Calculated properties

interstitial O near the a-HfO2/a-In3GaZn2O8 interface, 1.0 Å into amorphous HfO2 from interface 1, bonded to 2 Hf + 1 O + 1 Zn at charge +2 and to 1 Hf + 1 In + 1 Zn at charge -2; HISS (remark: one site in one model; a metastable level in HSE06; the same calculation in HSE06 missed its lab check); transition level above valence band of amorphous In3GaZn2O8 (0/-1) 2.57 eV; transition level above valence band of amorphous In3GaZn2O8 (-1/-2) 1.66 eV
defect complex of N_O and H near the interface of amorphous Al2O3 on amorphous In3GaZn2O8, 0.1 Å from interface 1 on the amorphous In3GaZn2O8 side; r2SCAN (remark: one site in one model; a metastable level in HSE06; the glass itself may hold the carrier; the passivant doesn't stay bonded at the defect; includes a wider rearrangement of the stack; the same calculation in HSE06 missed its lab check); transition level above valence band of amorphous In3GaZn2O8 (+3/+2) 0.46 eV